[LAK on r²SCAN geometries] amorphous In-Ga mixed oxide with a molar In-to-Ga ratio of 1:2, Ga atom (bonded to 4 O at 1.79 to 1.92 Å), quenched structure 7, no defects (remark: such values missed their lab check; a learned potential made the glass): NQCC C_Q for Ga-71 = 30.2 MHz
[PBEsol on HSE06 geometries] monoclinic HfO₂ in P2₁/c, no. 14, La–Nb defect pair (La_Hf–Nb_Hf), charge +2, spin 1, about C1 symmetry, nucleus: Nb with 7 O at 1.87 to 2.27 Å, part of the defect, 7.77 Å from the atom with the most spin (remark: transition-metal guests' couplings missed their lab check): isotropic HFCC of niobium-93 = -0.39 MHz, dipolar ⁹³Nb hyperfine coupling T (A∥ = A_iso + 2T) = 0.07 MHz
[HISS] ZnO, Mg–vacancy defect pair (Mg_Zn–V_O), spin magnetic moments of 1 and 0 μB in charge states +1 and 0, respectively (remark: one charge is never the lowest (negative U); the pair isn't bound at some charges; such barriers missed their lab check, and real ones can be far lower): Marcus activation energy for electron capture by the defect in charge state +1 = 0.00 eV, E_b,p (classical, CC diagram, q = 0 before capture) = 0.19 eV, E_b (Marcus), hole capture, q = 0 = 0.17 eV
[rev-vdW-DF2] Ni(CH3C(CH2)CH3)(tmeda)Cl adsorbed on Al-terminated Ni2Al3(10-11), tmeda: tetramethylethylenediamine (remark: a pose with a barely broken bond is lower; some starts fell apart, so it may be short-lived): adsorbate net charge from Bader charge analysis = -0.38 e, ΔΦ upon adsorption (1 adsorbate per 1.93 nm²) = -0.80 eV, highest harmonic vibrational frequency of the adsorbate = 3048 cm^-1
[LDA] anatase-phase TiO₂ in which 1 In and 1 Ta replace Ti atoms in a cell of 16 formula units, relaxed to zero stress, lowest-energy configuration sampled (remark: the same calculation in r2SCAN+rVV10 missed its lab check; the rutile cell can't hold a distortion that may lower it; these methods wrongly put other TiO2 phases below rutile): total energy referenced to the rutile polymorph = -11.5 meV per formula unit
[PBEsol ΔSCF on r²SCAN+rVV10 geometries] Si₃N₄(0001) (β phase, NH₂: 6.0 nm⁻², NH: 6.0 nm⁻²), N atom (in Cl5H5HfN3Si2; bonded to 2 H, Si and Hf; donating an H bond to Cl) of the adsorbed product of the step Hf-N-H* + Si2Cl6 → Hf-N-Si(SiCl3)Cl2* + HCl (earlier: HfCl4 binds at N-H and loses Cl as HCl, then NH3 replaces the grafted group's Cl with NH2, releasing HCl (three times); SiCl3 = trichlorosilyl), coverage 0.67 × 10¹⁴ cm⁻² (remark: not checked against measurements; the product may have lower forms): ΔBE(N 1s) vs. gas-phase NH₃ (reference N bonded to 3 H) = -3.46 eV
[HSE06] alpha-quartz GeO2 in P3121, N on O's site next to interstitial H, charge +1, spin 1/2, about C1 symmetry, nucleus: H with 1 N at 1.04 Å, part of the defect, 1.04 Å from the atom with the most spin: A_iso(¹H) = -59.7 MHz, axial component b of the ¹H hyperfine tensor (with A∥ = a + 2b) = 29.5 MHz, site spin magnetisation (Voronoi-cell integration) = 0.050 electrons, spin-up minus spin-down s occupation in the atom's PAW sphere = -0.015 electrons, atomic p spin population ρ_p (PAW sphere) = 0.007 electrons
[ωB97M-V/SMD//B3LYP-D4 with no outer waters] [TiO(C₆H₅O)(OH)₃]2− in water, distorted square pyramidal, singlet, ligand bound by 1 phenolic O; ligand, in any protonation state: phenolate: E_HOMO = -7.872 eV, lowest virtual orbital energy ε_L (possibly a diffuse state) = 0.930 eV, solvation energy from a continuum solvent model = -862.7 kJ/mol, μ (center-of-mass origin) = 15.71 D
[harmonic transition-state theory on optB88-vdW//rev-vdW-DF2] Si₃H₈* → SiH₃SiH₂SiH₂* + H* over Ni/Si-terminated NiSi(111) carrying 1.9 dmap/nm², 1.54 nm² cell, dmap: 1-dimethylamino-2-propoxide (remark: the same calculation in rev-vdW-DF2 missed its lab check on clean surfaces' barriers; the layer has a lower arrangement that the search missed; getting through the layer probably has a higher barrier; no saddle, as the path falls straight to the products): log₁₀ of the reaction probability per gas-surface collision at 300 °C, without blocking by the layer = -0.5
[r2SCAN] ZnSe, Ge substituting for Zn, spin magnetic moments of 0 and 1 μB in charge states +2 and +1, respectively: ΔQ in the one-dimensional configuration coordinate diagram (+2/+1) = 3.13 amu^½ Å, ΔR_max between charge states +2 and +1 = 0.14 angstrom
[DD-PBE0 on HSE06 geometries] GaAs, As–O defect pair (As_Ga–O_As), charge 0, spin 1/2, about C3v symmetry, nucleus: Ga with 1 O at 1.98 Å and 3 As at 2.45 to 2.51 Å, 3.82 Å from the atom with the most spin, mean of 3 alike (remark: this charge is never the stable one; the cell is far too small for this state): site spin magnetisation (Voronoi-cell integration) = 0.051 electrons
[r²SCAN with semicore states] amorphous InGaZnO_x (In/Ga/Zn molar ratio 5/1/3), In atom (bonded to 5 O at 2.05 to 2.21 Å), quenched structure 6, no defects (remark: such values missed their lab check, which had only other elements; a learned potential made the glass): ¹¹⁵In quadrupolar coupling constant C_Q = -171 MHz
[HSE06 on r²SCAN geometries] 4H-SiC (P63mc) with Pb on 2.78% of the C sites (1.3×10²¹ cm⁻³), periodic array of neutral dopants, site beside 4 Si (hexagonal), at the undoped r2SCAN lattice, site symmetry 3m, no spin-orbit coupling (remark: not checked against measurements; another form is close in energy, and other methods may prefer it): energy shift upon doping of the lowest component of the split valence band maximum = -0.219 eV, share of the valence-band-edge spectral weight in the lowest split level = 79 %, change in energy with doping of the next-to-lowest level arising from valence band edge splitting = 1.629 eV, spectral weight of the second-lowest sublevel of the split valence band edge = 15 %
[r2SCAN] non-crystalline In₂O₃, 18 O atoms (those within 4 Å of the defect) at an O vacancy with one H 2.5 Å away (charge -1; as H on metal; the missing O was bonded to 3 In; the metals nearest to the vacant site are In at 1.7 Å, In at 2.0 Å, In at 2.5 Å, In at 3.3 Å and In at 4.0 Å) (remark: not checked against measurements; a learned potential made the glass; it may ionize in a larger cell; metals trap two of the electrons, and in HSE06 such forms are almost never as stable as charge +1; without the cell's charged background, about 0.2 eV higher per unit of positive charge): average initial-state O 1s core-level binding energy shift relative to the same atoms in the defect-free structure = 0.00 eV
[PBEsol ΔSCF on HSE06 geometries] coherent Si₀.₅Ge₀.₅/Si(001) heterostructure with Si₀.₅Ge₀.₅ strained to the substrate, Si atom (bonded to 2 Si at 2.33 to 2.36 Å and 2 Ge at 2.39 to 2.43 Å; 3.9 Å from the defect's centre; 4.9 Å into the Si0.5Ge0.5 from the interface) at a Si vacancy (charge -1; spin moment 1 μB; 7.7 Å into the Si0.5Ge0.5 from the interface) in a stack (remark: atoms' shifts narrowly missed their lab check; one small model of the interface; the mean of any spin-split line; the frozen core made Si's shifts 12% too large in test molecules): Si 2p chemical shift relative to the same atom in the absence of the defect = -0.35 eV
[scalar-relativistic r²SCAN] an isolated pair of neutral Lu and Hg atoms, lowest electronic state found, spin-unrestricted: ⟨S²⟩ at 1.6 Å = 3.76, ⟨S²⟩ at 1.8 Å = 1.00, ⟨S²⟩ at 2 Å = 0.93, ⟨S²⟩ at 2.2 Å = 0.91, ⟨S²⟩ at 2.4 Å = 0.91, ⟨S²⟩ at 2.6 Å = 0.90
[PBEsol on HSE06 geometries] wurtzite AlN in P63mc, Y on Al's site next to interstitial N, charge 0, spin 1/2, about Cs symmetry, nucleus: Al with 4 N at 1.85 to 1.90 Å, 4.41 Å from the atom with the most spin, mean of 2 alike: ²⁷Al nuclear quadrupole coupling constant (NQCC) = 2.66 MHz, site spin magnetisation (Voronoi-cell integration) = 0.002 electrons
[r2SCAN] amorphous Ga-Zn mixed oxide with a molar Ga-to-Zn ratio of 1:1, O atom (neighbours Ga at 1.83 Å (which has 4 O), Zn at 1.92 Å (3 O), Zn at 1.92 Å (4 O); 2.86 Å from the defect) at an O vacancy (charge 0; the missing O was bonded to 1 Ga and 2 Zn; nearest metals Ga at 1.5 Å, Zn at 1.6 Å, Zn at 1.7 Å, Zn at 3.5 Å and Zn at 3.6 Å) (remark: such values missed their lab check; a learned potential made the glass): nuclear quadrupole coupling constant C_Q of ¹⁷O = 5.49 MHz, EFG asymmetry parameter η = 0.73
[PBE0-D3(BJ)/SMD//B3LYP-D4] HF-induced splitting of Ge(OGeH₃)(OH)₂-OGeH₃ (GeO₂ model cluster) at its Ge–O bond with H₃O⁺ as co-reactant under aqueous conditions, associative mechanism, not the lowest pathway located, 3 additional explicit waters, preformed etchant complex at 1 mol/L (remark: this method missed its lab check): effective activation Gibbs energy at 25 °C (maximum rise above the lowest preceding minimum, reactants included) = 34.3 kJ/mol
[ωB97X-D3(BJ)] oxidative addition reaction IrH(PF₃)₃ + CH₃OH → IrH₂(CH₃O)(PF₃)₃ in the gas phase (remark: a species has a lower, rearranged form; a species is a high-lying triplet, not what would really form): Hirshfeld (stockholder) charge of iridium in the product = -0.07 e
[LDA] a bilayer of H-MoSTe (S-Mo-Te from the bottom) on H-MoSTe (Te-Mo-S from the bottom) sliding from AbA BcB to AbA CaC stacking, sites lettered from the bottom, anions in capitals (remark: not checked against measurements; rough, as the gap is nearly or fully closed): change in the electrostatic potential offset (upper vacuum plateau minus lower) = 240.1 mV, half the magnitude of the change in 2D out-of-plane polarization on switching = 1.063 pC/m, sliding activation barrier E_a = 22.49 meV per unit cell, barrier height per unit area along the sliding path = 2.397 meV/Å^2, maximum interlayer shear stress = 643 MPa
[harmonic transition-state theory on RPBE//rev-vdW-DF2] bond-breaking step HCOOH* → HCO* + OH* on Mo(321) with a pre-adsorbed (Cp) layer of 2.4 nm⁻², supercell area of 1.67 nm² (remark: the layer has a lower arrangement that the search missed): base-10 logarithm of the forward reaction rate constant in s⁻¹ at 200 °C = 13.0, base-10 logarithm of the forward reaction rate constant in s⁻¹ at 300 °C = 13.1, base-10 logarithm of the forward reaction rate constant in s⁻¹ at 400 °C = 13.1
[DD-PBE0 on HSE06 geometries] zircon-type ZrSiO₄, La–vacancy defect pair (La_Zr–V_O), charge -2, spin 1/2, about Cs symmetry, nucleus: O with 1 Si at 1.61 Å, 1 Zr at 2.08 Å and 1 La at 2.60 Å, 4.67 Å from the atom with the most spin: ¹⁷O isotropic hyperfine coupling constant = -6.26 MHz, ¹⁷O anisotropic HFCC A_aniso (A∥ = A_iso + 2A_aniso) = -0.62 MHz, eQV_zz/h at the ¹⁷O nucleus = -3.43 MHz, site spin magnetisation (Voronoi-cell integration) = 0.005 electrons
[RPBE on r²SCAN geometries] MoC in P-6m2, no. 187, vacancy-mediated Os diffusion, C-site substitutional–vacancy pair, vacancy also on the C site (remark: not checked against measurements; activation energies built on it missed their lab check): migration barrier within the (001) plane = 2.93 eV, upper bound on the migration barrier for three-dimensional diffusion = 4.17 eV, E_saddle,max (solute hops) − E_min (solute–vacancy pair) = 2.93 eV